We ran GGA-PBEsol on Co₇Ge (Fm3̄m) and found that its volume is 10.6 Å³/atom.